Relaxed structures from a DFT study of interstitial Ag at the Te core of the 30° Shockley partial in CdTe (F-43m)

They can include metastable forms and reference structures, such as a clean host or a free molecule. Learned potentials proposed many of the starting structures, and made any amorphous part.

Carriers that the clean core traps (288 Cd and 288 Te atoms, charge +1, net moment 1 μB), relaxed in r2SCAN:
576
Lattice="24.8616 -22.7179 1.0841 23.4425 22.7179 -1.3517 0 0 18.5481" pbc="T T T"
Cd 33.17 11.842 -0.66
Cd 17.091 11.767 -0.556
Te 17.125 14.627 -0.552
Te 27.876 7.078 -0.456
Cd 22.48 7.993 -0.452
Cd 30.533 8.046 -0.528
Te 22.474 10.838 -0.488
Te 30.509 10.872 -0.547
Cd 25.151 11.794 -0.486
Te 25.175 14.635 -0.458
Cd 19.819 15.559 -0.471
Cd 27.851 15.602 -0.497
Cd 27.944 4.247 -0.362
Te 19.886 18.41 -0.387
Te 27.906 18.439 -0.408
Cd 22.582 19.374 -0.365
Te 30.867 -0.511 -0.139
Cd 25.49 0.462 -0.15
Cd 33.478 0.513 -0.139
Te 20.35 -4.258 0.116
Cd 31.099 -3.35 0.1
Te 36.621 -4.206 0.199
Te 17.76 -8.036 0.347
Cd 36.6 -7.091 0.318
Cd 14.977 -3.341 0.338
Cd 12.401 -7.144 0.619
Cd 39.332 -3.383 0.608
Te 9.72 -8.06 0.746
Te 12.354 -4.337 0.733
Cd 7.144 -3.312 0.874
Te 39.595 -0.505 0.916
Te 47.606 -0.499 0.861
Cd 44.956 0.467 0.921
Te 7.288 -0.471 1.023
Cd 4.635 0.501 1.091
Te 4.893 3.33 1.33
Cd 39.954 4.373 1.326
Cd 7.605 4.261 1.362
Te 7.662 7.109 1.442
Te 39.93 7.174 1.41
Cd 37.231 0.755 1.566
Te 13.12 3.192 1.643
Te 37.252 3.51 1.639
Cd 10.374 7.991 1.554
Cd 34.534 8.118 1.632
Cd 13.07 11.796 1.638
Te 15.762 7.054 1.732
Te 34.53 10.929 1.65
Cd 15.773 4.199 1.807
Te 31.895 7.108 1.787
Cd 18.446 7.985 1.819
Te 18.444 10.839 1.77
Te 26.496 10.854 1.832
Cd 21.127 11.778 1.827
Cd 29.166 11.817 1.779
Te 21.157 14.626 1.848
Te 29.173 14.648 1.817
Te 21.238 3.29 1.927
Cd 31.929 4.287 1.868
Te 23.846 7.066 1.873
Cd 26.516 8.018 1.861
Cd 23.841 15.581 1.863
Te 23.902 18.424 1.948
Cd 26.585 19.401 1.918
Te 29.301 3.287 1.962
Cd 23.912 4.226 1.963
Te 18.745 -0.485 2.149
Cd 21.418 0.456 2.127
Te 26.856 -0.496 2.173
Te 34.864 -0.503 2.192
Cd 13.601 0.37 2.174
Cd 29.507 0.462 2.163
Cd 24.409 -18.446 2.444
Te 24.375 -4.26 2.369
Te 32.494 -4.266 2.434
Cd 18.985 -3.308 2.422
Cd 27.046 -3.329 2.362
Te 21.724 -19.422 2.517
Te 24.476 -15.61 2.529
Cd 27.162 -14.659 2.501
Te 27.179 -11.817 2.521
Cd 29.865 -10.885 2.537
Te 21.783 -8.032 2.535
Te 29.852 -8.036 2.488
Cd 24.455 -7.094 2.476
Cd 32.539 -7.127 2.544
Cd 35.184 -3.371 2.482
Cd 19.176 -14.621 2.624
Te 35.247 -11.862 2.617
Cd 21.824 -10.861 2.566
Te 16.346 -4.287 2.625
Te 19.147 -11.803 2.665
Te 37.946 -8.048 2.651
Cd 16.412 -7.106 2.674
Cd 40.645 -7.153 2.849
Cd 13.771 -10.871 2.855
Te 13.751 -8.058 2.924
Te 40.701 -4.286 2.925
Cd 43.417 -3.367 3.018
Cd 8.402 -7.104 3.08
Cd 11.094 -3.295 3.087
Te 8.426 -4.281 3.182
Te 43.602 -0.517 3.229
Cd 40.989 0.511 3.241
Te 3.295 -0.474 3.401
Te 11.162 -0.491 3.366
Cd 8.563 0.552 3.354
Cd 0.639 0.479 3.455
Te 41.189 3.315 3.628
Te 8.951 3.355 3.689
Cd 38.591 8.107 3.744
Cd 11.713 4.204 3.889
Te 11.702 7.062 3.898
Te 35.902 7.206 3.94
Cd 35.855 4.411 3.972
Cd 14.399 7.97 4.05
Te 14.408 10.84 3.971
Cd 33.177 11.856 3.979
Te 17.211 3.291 4.143
Cd 30.536 8.051 4.109
Te 22.477 10.85 4.15
Te 30.516 10.877 4.09
Cd 17.093 11.77 4.086
Te 17.126 14.63 4.087
Cd 27.846 15.605 4.142
Te 33.282 3.317 4.193
Cd 19.883 4.234 4.244
Te 19.815 7.075 4.151
Te 27.88 7.079 4.179
Cd 22.494 8.008 4.19
Cd 25.154 11.8 4.152
Te 25.17 14.639 4.18
Cd 19.819 15.559 4.168
Te 27.888 18.44 4.23
Te 25.289 3.292 4.29
Cd 27.945 4.248 4.272
Te 19.884 18.41 4.252
Cd 22.579 19.374 4.273
Te 22.822 -0.482 4.448
Te 30.865 -0.509 4.496
Cd 17.537 0.484 4.545
Cd 25.482 0.462 4.467
Cd 33.478 0.513 4.499
Te 14.907 -0.495 4.59
Cd 28.416 -18.443 4.737
Te 20.35 -4.256 4.737
Te 28.417 -4.264 4.692
Cd 23.01 -3.31 4.676
Cd 31.096 -3.348 4.735
Te 25.722 -19.405 4.758
Cd 20.433 -18.437 4.842
Te 28.495 -15.6 4.816
Cd 31.192 -14.67 4.85
Cd 25.835 -10.874 4.838
Te 25.807 -8.035 4.798
Cd 28.485 -7.107 4.799
Te 36.622 -4.206 4.836
Te 20.474 -15.609 4.934
Cd 23.155 -14.651 4.852
Te 23.155 -11.817 4.881
Te 31.216 -11.818 4.858
Cd 33.914 -10.913 4.936
Te 33.916 -8.044 4.871
Cd 20.429 -7.085 4.851
Cd 17.804 -10.867 4.993
Te 17.769 -8.048 4.98
Cd 36.598 -7.092 4.954
Cd 15.017 -3.294 4.954
Te 15.125 -11.799 5.159
Cd 39.333 -3.383 5.245
Cd 12.414 -7.106 5.26
Te 9.735 -8.045 5.386
Te 12.394 -4.296 5.372
Cd 7.123 -3.298 5.509
Te 47.599 -0.498 5.499
Te 7.238 -0.463 5.649
Te 39.6 -0.506 5.556
Cd 44.95 0.468 5.558
Cd 4.602 0.506 5.745
Cd 12.46 0.314 5.868
Te 4.881 3.335 5.971
Cd 7.6 4.262 6.017
Cd 39.956 4.37 5.964
Te 39.933 7.171 6.048
Te 7.659 7.112 6.091
Cd 37.235 0.753 6.205
Te 13.029 3.171 6.19
Cd 10.377 7.976 6.237
Te 37.253 3.508 6.277
Cd 34.535 8.121 6.268
Te 34.533 10.931 6.287
Cd 13.064 11.803 6.276
Cd 15.741 4.082 6.439
Te 15.737 6.975 6.37
Te 31.896 7.11 6.424
Te 18.433 10.817 6.409
Cd 29.172 11.823 6.414
Cd 31.929 4.289 6.504
Te 23.862 7.079 6.511
Cd 18.407 7.956 6.459
Cd 26.53 8.027 6.498
Te 26.503 10.861 6.468
Cd 21.115 11.766 6.467
Te 21.151 14.617 6.486
Te 29.175 14.652 6.451
Cd 23.833 15.577 6.502
Te 21.273 3.3 6.57
Te 29.301 3.29 6.598
Cd 23.937 4.243 6.604
Te 23.894 18.42 6.588
Cd 26.577 19.397 6.559
Te 18.89 -0.484 6.844
Te 26.849 -0.491 6.799
Te 34.865 -0.502 6.829
Cd 21.526 0.472 6.785
Cd 29.501 0.463 6.796
Te 24.371 -4.254 7
Cd 27.042 -3.324 6.997
Cd 24.403 -18.444 7.08
Cd 27.159 -14.655 7.135
Te 29.85 -8.033 7.124
Cd 24.453 -7.09 7.112
Te 32.491 -4.262 7.069
Cd 35.183 -3.37 7.118
Cd 18.994 -3.313 7.054
Te 21.719 -19.421 7.153
Te 24.474 -15.608 7.165
Te 27.177 -11.813 7.157
Cd 21.825 -10.856 7.203
Cd 29.863 -10.882 7.171
Te 21.78 -8.027 7.17
Cd 32.537 -7.123 7.175
Cd 19.18 -14.623 7.263
Te 35.247 -11.87 7.267
Te 19.15 -11.805 7.304
Te 37.946 -8.043 7.289
Cd 16.424 -7.097 7.301
Te 16.363 -4.289 7.251
Cd 13.773 -10.863 7.488
Cd 40.645 -7.151 7.487
Te 13.76 -8.052 7.556
Te 40.703 -4.284 7.563
Cd 8.402 -7.09 7.713
Cd 43.42 -3.364 7.658
Cd 11.077 -3.23 7.686
Te 8.423 -4.273 7.809
Te 43.609 -0.516 7.873
Cd 40.995 0.511 7.882
Cd 8.634 0.432 7.96
Te 3.27 -0.478 8.052
Cd 0.621 0.481 8.099
Te 11.22 -0.499 8.192
Te 8.928 3.285 8.324
Te 41.191 3.315 8.268
Cd 38.591 8.106 8.378
Cd 11.694 4.055 8.522
Te 11.709 6.963 8.545
Cd 35.854 4.411 8.609
Te 35.902 7.207 8.577
Te 14.403 10.827 8.601
Cd 33.18 11.861 8.614
Cd 14.379 7.955 8.664
Cd 30.542 8.056 8.747
Te 30.519 10.881 8.727
Cd 17.087 11.765 8.719
Te 17.125 14.626 8.724
Te 17.203 3.231 8.775
Te 33.281 3.318 8.83
Te 19.813 7.06 8.778
Te 27.886 7.086 8.819
Cd 22.489 8.003 8.822
Te 22.478 10.847 8.786
Cd 25.154 11.8 8.787
Te 25.173 14.64 8.816
Cd 19.818 15.559 8.805
Cd 27.848 15.607 8.776
Te 14.879 -0.574 8.915
Te 25.304 3.297 8.932
Cd 19.856 4.212 8.863
Cd 27.956 4.255 8.912
Te 19.887 18.411 8.891
Te 27.896 18.442 8.866
Cd 22.583 19.376 8.916
Te 22.869 -0.481 9.12
Te 30.86 -0.509 9.132
Cd 25.521 0.468 9.12
Cd 33.473 0.513 9.133
Cd 17.455 0.376 9.169
Te 28.414 -4.262 9.327
Cd 23.017 -3.313 9.318
Te 25.711 -19.403 9.395
Cd 28.404 -18.438 9.371
Te 25.805 -8.032 9.435
Cd 28.484 -7.107 9.436
Te 20.358 -4.255 9.38
Cd 31.093 -3.348 9.373
Cd 20.435 -18.437 9.483
Te 28.486 -15.596 9.454
Cd 23.158 -14.65 9.492
Cd 31.179 -14.658 9.485
Te 23.156 -11.815 9.519
Te 31.211 -11.808 9.495
Cd 25.836 -10.873 9.477
Te 33.913 -8.029 9.507
Cd 20.432 -7.082 9.493
Te 36.621 -4.203 9.473
Te 20.476 -15.609 9.574
Cd 17.806 -10.865 9.63
Cd 33.907 -10.892 9.567
Te 17.772 -8.047 9.615
Cd 36.599 -7.088 9.592
Cd 15.053 -3.256 9.609
Te 15.127 -11.8 9.791
Cd 12.419 -7.093 9.888
Cd 39.333 -3.382 9.882
Te 9.741 -8.041 10.016
Te 12.412 -4.294 9.967
Cd 7.129 -3.289 10.139
Te 39.597 -0.504 10.191
Te 47.613 -0.497 10.159
Cd 44.962 0.467 10.205
Te 7.226 -0.455 10.29
Cd 4.591 0.505 10.38
Te 4.871 3.336 10.603
Cd 7.585 4.266 10.615
Cd 39.955 4.372 10.602
Te 7.654 7.114 10.718
Te 39.931 7.174 10.685
Cd 37.231 0.754 10.84
Cd 10.366 7.997 10.819
Te 13.122 3.188 10.878
Te 37.253 3.509 10.914
Cd 34.536 8.121 10.905
Te 34.532 10.932 10.923
Cd 13.069 11.798 10.907
Cd 15.78 4.185 11.033
Te 15.764 7.046 10.997
Te 18.446 10.841 11.044
Cd 29.174 11.829 11.049
Cd 31.931 4.29 11.143
Te 23.859 7.081 11.146
Te 31.897 7.111 11.063
Cd 18.445 7.986 11.087
Cd 26.528 8.03 11.134
Te 26.505 10.865 11.105
Cd 21.129 11.781 11.102
Te 21.161 14.63 11.123
Te 29.183 14.66 11.086
Cd 23.845 15.585 11.139
Cd 13.6 0.32 11.185
Te 21.267 3.303 11.198
Te 29.304 3.291 11.239
Cd 23.933 4.243 11.236
Te 23.911 18.428 11.227
Cd 26.595 19.405 11.197
Cd 21.52 0.477 11.424
Cd 29.51 0.465 11.441
Te 18.885 -0.493 11.477
Te 26.86 -0.49 11.458
Te 34.861 -0.502 11.464
Te 24.374 -4.255 11.646
Cd 27.045 -3.325 11.638
Cd 24.407 -18.445 11.724
Te 32.49 -4.263 11.706
Cd 19.017 -3.315 11.706
Te 21.722 -19.421 11.794
Te 24.476 -15.608 11.806
Cd 27.163 -14.658 11.781
Te 27.178 -11.815 11.797
Cd 21.824 -10.857 11.841
Cd 29.864 -10.884 11.814
Te 21.781 -8.028 11.811
Te 29.849 -8.034 11.762
Cd 24.453 -7.09 11.752
Cd 32.536 -7.125 11.819
Cd 35.181 -3.37 11.754
Cd 19.177 -14.619 11.901
Te 35.245 -11.857 11.89
Te 19.147 -11.801 11.945
Te 37.947 -8.046 11.925
Cd 16.429 -7.115 11.942
Te 16.384 -4.303 11.886
Cd 13.775 -10.874 12.121
Cd 40.645 -7.153 12.123
Te 13.764 -8.063 12.18
Te 40.702 -4.286 12.2
Cd 8.412 -7.085 12.34
Cd 43.418 -3.367 12.295
Cd 11.124 -3.289 12.298
Te 8.446 -4.261 12.436
Te 11.188 -0.471 12.521
Te 43.602 -0.517 12.508
Cd 40.989 0.513 12.517
Cd 8.574 0.549 12.572
Te 3.32 -0.473 12.724
Cd 0.661 0.477 12.754
Te 41.189 3.316 12.905
Te 8.953 3.353 12.938
Cd 38.591 8.109 13.017
Cd 11.713 4.208 13.11
Cd 35.855 4.412 13.246
Te 11.703 7.064 13.16
Te 35.903 7.208 13.214
Te 14.409 10.843 13.241
Cd 14.399 7.975 13.305
Cd 33.177 11.86 13.25
Te 17.215 3.295 13.392
Te 19.819 7.078 13.419
Cd 30.538 8.055 13.384
Te 22.483 10.856 13.423
Te 30.517 10.881 13.364
Cd 17.095 11.772 13.358
Cd 25.16 11.808 13.425
Te 17.128 14.632 13.361
Cd 19.822 15.56 13.443
Cd 27.861 15.615 13.412
Te 33.283 3.318 13.469
Cd 19.887 4.236 13.501
Cd 27.948 4.252 13.549
Te 27.882 7.084 13.455
Cd 22.497 8.013 13.461
Te 25.183 14.648 13.453
Te 19.889 18.411 13.527
Te 27.924 18.453 13.503
Te 25.293 3.295 13.569
Cd 22.585 19.373 13.551
Te 14.934 -0.527 13.695
Te 22.844 -0.481 13.772
Te 30.866 -0.508 13.775
Cd 17.538 0.49 13.772
Cd 25.501 0.466 13.765
Cd 33.479 0.513 13.774
Te 25.725 -19.405 14.036
Cd 28.419 -18.444 14.017
Te 20.361 -4.261 14.035
Te 28.417 -4.263 13.967
Cd 23.02 -3.312 13.962
Cd 31.096 -3.347 14.011
Cd 20.434 -18.436 14.12
Te 28.497 -15.602 14.097
Cd 23.154 -14.65 14.129
Cd 31.194 -14.672 14.129
Te 31.216 -11.82 14.135
Cd 25.834 -10.874 14.114
Te 25.806 -8.034 14.073
Te 33.915 -8.045 14.145
Cd 20.433 -7.089 14.134
Cd 28.484 -7.107 14.074
Te 36.62 -4.207 14.108
Te 20.473 -15.608 14.211
Te 23.154 -11.816 14.157
Cd 33.914 -10.914 14.211
Cd 36.597 -7.092 14.227
Cd 15.04 -3.3 14.19
Cd 17.803 -10.861 14.273
Te 17.767 -8.041 14.267
Te 15.125 -11.797 14.432
Cd 12.423 -7.126 14.509
Cd 39.331 -3.384 14.518
Te 12.416 -4.314 14.589
Te 9.737 -8.04 14.65
Cd 7.161 -3.287 14.768
Te 39.596 -0.506 14.828
Te 47.603 -0.5 14.784
Cd 44.954 0.468 14.836
Cd 12.542 0.382 14.915
Te 7.382 -0.451 14.97
Cd 4.707 0.488 15.04
Te 4.907 3.326 15.244
Cd 39.955 4.373 15.239
Cd 7.621 4.252 15.271
Te 39.931 7.175 15.323
Te 13.031 3.197 15.435
Te 7.67 7.101 15.368
Cd 37.233 0.756 15.479
Cd 10.386 7.97 15.505
Cd 34.535 8.121 15.541
Cd 13.065 11.801 15.547
Te 37.253 3.51 15.551
Te 15.738 6.995 15.635
Te 34.531 10.932 15.559
Cd 15.74 4.113 15.663
Te 31.895 7.11 15.699
Cd 18.415 7.96 15.726
Te 18.437 10.82 15.682
Te 26.503 10.861 15.742
Cd 21.119 11.768 15.74
Cd 29.172 11.826 15.687
Te 29.184 14.659 15.724
Te 21.253 3.295 15.843
Cd 31.928 4.289 15.779
Te 23.855 7.074 15.785
Cd 26.524 8.025 15.772
Te 21.158 14.619 15.76
Cd 23.841 15.578 15.775
Cd 26.595 19.395 15.829
Te 29.301 3.289 15.875
Cd 23.924 4.235 15.877
Te 23.91 18.421 15.861
Te 18.823 -0.495 16.117
Te 26.855 -0.493 16.095
Te 34.865 -0.503 16.103
Cd 21.479 0.468 16.075
Cd 29.506 0.463 16.079
Te 24.378 -4.259 16.285
Te 32.493 -4.264 16.343
Cd 18.988 -3.328 16.341
Cd 27.048 -3.327 16.277
Te 21.723 -19.421 16.429
Cd 24.408 -18.446 16.358
Te 24.475 -15.61 16.441
Cd 27.159 -14.657 16.413
Te 27.178 -11.815 16.432
Cd 29.863 -10.884 16.446
Te 29.851 -8.035 16.397
Cd 24.455 -7.094 16.39
Cd 32.538 -7.125 16.45
Cd 35.184 -3.371 16.391
Cd 19.177 -14.62 16.539
Te 35.25 -11.876 16.541
Cd 21.825 -10.859 16.48
Te 21.782 -8.03 16.453
Te 16.338 -4.268 16.535
Te 19.147 -11.802 16.583
Te 37.945 -8.045 16.562
Cd 16.414 -7.085 16.582
Cd 13.772 -10.865 16.761
Te 13.752 -8.051 16.826
Cd 40.644 -7.152 16.76
Te 40.701 -4.285 16.836
Cd 43.417 -3.366 16.93
Cd 11.137 -3.341 16.931
Cd 8.414 -7.091 16.982
Te 8.449 -4.263 17.081
Te 43.601 -0.517 17.143
Cd 40.988 0.512 17.153
Te 11.415 -0.557 17.278
Te 3.307 -0.48 17.317
Cd 8.724 0.489 17.329
Cd 0.65 0.481 17.368
Te 41.189 3.315 17.541
Te 8.977 3.308 17.602
Cd 38.589 8.112 17.654
Cd 11.748 4.068 17.805
Te 11.722 6.966 17.822
Cd 35.854 4.413 17.882
Te 35.901 7.209 17.85
Cd 14.39 7.963 17.94
Te 14.404 10.832 17.875
Te 17.15 3.269 18.044
Te 33.282 3.318 18.104
Cd 19.841 4.199 18.139
Te 19.8 7.048 18.053
Te 25.289 3.29 18.206
Te 14.665 -0.593 18.342
Te 22.831 -0.488 18.4
Cd 17.353 0.447 18.353
Cd 28.424 -18.446 18.644
Te 28.42 -4.266 18.604
Cd 23.013 -3.319 18.594
Te 25.729 -19.404 18.669
Te 28.492 -15.603 18.727
Te 25.809 -8.037 18.71
Cd 28.488 -7.11 18.711
Cd 20.434 -18.438 18.756
Te 20.475 -15.61 18.847
Cd 23.156 -14.653 18.765
Cd 31.184 -14.663 18.758
Te 23.157 -11.819 18.793
Te 31.214 -11.813 18.768
Cd 25.836 -10.876 18.751
Cd 33.909 -10.898 18.841
Te 33.914 -8.034 18.78
Cd 20.428 -7.087 18.771
Cd 17.8 -10.857 18.906
Te 15.122 -11.794 19.069
